CrNpCl6 [C2/m] was studied in HSE06, where its calculated E<sub>g</sub> equals 1.31 eV.
Within r2SCAN+rVV10, Sr<sub>2</sub>CaPd<sub>3</sub>Sb<sub>4</sub> (strontium calcium palladium antimonide) [P-4m2] is found to have a plasma energy of 3.00 eV, a root-mean-square Fermi velocity of 4.25 ×10⁵ m/s, a resistivity–mean free path product (ρλ) of 25.1 ×10⁻¹⁶ Ω m², a lowest free-carrier plasma energy of 1.68 eV, a max. plasma freq. of 3.48 eV and a resistivity scaling figure of merit ρλ for the best axis of 19.3 ×10⁻¹⁶ Ω m².
HfTi2Ni4Sb4 [I-42m] was studied in r2SCAN, where its bulk modulus K equals 124 GPa.
MgZrAl2 [P4/mmm] was studied in r2SCAN, where its plasma energy equals 5.00 eV, its root-mean-square Fermi velocity equals 8.18 ×10⁵ m/s, its resistivity–mean free path product (ρλ) equals 17.1 ×10⁻¹⁶ Ω m², its lowest free-carrier plasma energy equals 4.87 eV, its max. plasma freq. equals 5.26 eV and its resistivity scaling figure of merit ρλ for the best axis equals 16.4 ×10⁻¹⁶ Ω m².
GaY<sub>8</sub>Te<sub>4</sub>S<sub>3</sub> [R-3m] was studied in r2SCAN+rVV10, where its interband part of Im ε(ω) at a photon energy of 3 eV equals 5.4 and its interband part of Im ε(ω) at a photon energy of 5 eV equals 7.9.
Tl3Cr2PuSe6 [C2/m] was studied in HSE06, where its calculated E<sub>g</sub> equals 0.00 eV.
the Hf-Ti-Rh compound HfTi<sub>2</sub>Rh<sub>3</sub> [P4/mmm] was studied in r2SCAN, where its volume-normalized absorption cross section of a small nanosphere in water (400–700 nm) equals 12 μm²/μm³ and its volume-normalized absorption cross section of a small nanosphere in water (700–1350 nm) equals 5.1 μm²/μm³.
Within r2SCAN, MgAl2GeO6 [C2/c] is found to have an effective mass of electrons at an angle of 2° to the normal of the ab plane of 0.41 m_0, a m<sub>e</sub>* along b of 0.47 m_0 and a m<sub>e</sub>* at 2° from a of 0.50 m_0.
Within r2SCAN, the La-Ni-Cu compound La<sub>3</sub>Ni<sub>3</sub>Cu [Cmcm] is found to have an atomic volume of 20.4 Å3/atom.
Within HSE06, FeO<sub>3</sub> (iron oxide) [C2/m] is found to have a calculated direct gap E<sub>g</sub>^dir of 2.83 eV.
Within r2SCAN+rVV10, In2S3 [Imm2] is found to have a B/G of 2.09, a longitudinal wave speed c<sub>L</sub> of 3.41 km s⁻¹, a v<sub>t</sub> of 1.84 km s⁻¹, an average speed of sound of 2.06 km s⁻¹, a Debye temp. of 207 K and a minimum phonon thermal conductivity of 0.45 W m⁻¹ K⁻¹.
Ra<sub>2</sub>PdO<sub>4</sub> (radium palladium oxide) [I4/mmm] was studied in r2SCAN, where its interband part of Im ε(ω) at a photon energy of 0.5 eV equals 0.87, its interband part of Im ε(ω) at a photon energy of 0.75 eV equals 1.9, its interband part of Im ε(ω) at a photon energy of 1 eV equals 4.3, its interband part of Im ε(ω) at a photon energy of 1.25 eV equals 3.0, its interband part of Im ε(ω) at a photon energy of 1.5 eV equals 3.3 and its interband part of Im ε(ω) at a photon energy of 2 eV equals 2.9.